DFT results

Formula; System; Functional; Remark; Result
Si dangling bond (backed by three N) with added Cl near the interface of SiO2 on Si3N4; a-Si3N4 side of interface 1, d = 6.8 Å; r2SCAN meta-GGA; "one site in one model; the site was built around H, so may be tight; a lower structure may be missing; not checked against measurements"; "binding energy (positive if bound) relative to a free Cl atom (charge +1 before and after) 0.60 eV; binding energy (positive if bound) relative to a free Cl atom (Fermi level at the VBM of amorphous Si3N4) 0.82 eV; binding energy (positive if bound) relative to a free Cl atom (Fermi level at mid-gap of amorphous Si3N4) 2.60 eV; binding energy (positive if bound) relative to a free Cl atom (Fermi level at the CBM of amorphous Si3N4) 2.88 eV"
Si4O5N2 on Si(001); Si dangling bond (backed by three Si, a centre of the Pb family) with added Cl near the interface, 0.9 Å into the Si from interface 1; HISS; "one site in one model; the site was built around H, so may be tight; a lower structure may be missing; not checked against measurements"; "binding energy (positive if bound) relative to a free Cl atom (charge 0 before and after) 2.19 eV; binding energy (positive if bound) relative to a free Cl atom (Fermi level at the VBM of Si) 2.19 eV; binding energy (positive if bound) relative to a free Cl atom (Fermi level at mid-gap of Si) 2.19 eV; binding energy (positive if bound) relative to a free Cl atom (Fermi level at the CBM of Si) 2.19 eV"
O vacancy with added Cl near the amorphous HfO2/amorphous In2O3 interface; a-HfO2 side of interface 1, d = 2.0 Å; HISS; "one site in one model; a lower structure may be missing; not checked against measurements"; "binding energy (positive if bound) relative to a free Cl atom (charge +2 before and after) 0.57 eV; binding energy (positive if bound) relative to a free Cl atom (Fermi level at the CBM of amorphous In2O3) 2.11 eV"
an O vacancy with added Cl near the interface of amorphous Al2O3 on amorphous InGaZnO4; 2.4 Å into the amorphous InGaZnO4 from interface 1; HISS; "one site in one model; a nearby site is lower; a lower state of another sort isn't counted; a lower structure may be missing; not checked against measurements"; "binding energy (positive if bound) relative to a free Cl atom (Fermi level at the VBM of amorphous InGaZnO4) 0.57 eV; binding energy (positive if bound) relative to a free Cl atom (Fermi level at mid-gap of amorphous InGaZnO4) 2.35 eV"